First-principles data

We ran CCSD(T)//ωB97X-D3(BJ) on gaseous Ru(NH2)3 (name: triamidoruthenium) (remark: not checked against measurements; a ground state's spin is unsure) and found that its adiabatic ionization energy is 7.41 eV.
We ran PBE0-D3(BJ)//ωB97X-D3(BJ) on gaseous CuF(OH) (name: fluoro(hydroxo)copper) (remark: not checked against measurements; a ground state's spin is unsure) and found that its adiabatic ionization energy is 11.07 eV.